Computed values

Na3FeO4 [I-42m]
functional: r2SCAN+U
magnetic moment per atom: 0.00 μ_B/atom

LiCo2O4 [I41/amd]
functional: r2SCAN+U
magnetic moment per atom: 0.00 μ_B/atom

stannite CdCu2SiTe4 [I-42m]
functional: DFT-r2SCAN
magnetic moment per atom: 0.00 μ_B/atom

ZrNI [P-1]
functional: DFT-PBE
magnetic moment per atom: 0.00 μ_B/atom

Os7Sc4As6 [Im-3m]
functional: DFT-r2SCAN
magnetic moment per atom: 0.00 μ_B/atom

FeF6 [R-3]
functional: r2SCAN+U
magnetic moment per atom: 0.57 μ_B/atom

LiCd2FeTe4 [Pm]
functional: r2SCAN+rVV10
magnetic moment per atom: 0.00 μ_B/atom

SnHf4B4S [P-6m2]
functional: DFT-r2SCAN
magnetic moment per atom: 0.00 μ_B/atom